First-principles data

An In atom (bonded to 5 O at 2.11 to 2.30 Å) in amorphous InGaZnO4 (defect-free, quenched sample 7) was studied in DFT (r2SCAN) (remark: such values missed their lab check, which had only other elements; a learned potential made the glass), where its ¹¹⁵In quadrupolar coupling constant C_Q equals -135 MHz and its quadrupolar asymmetry parameter η_Q equals 0.83.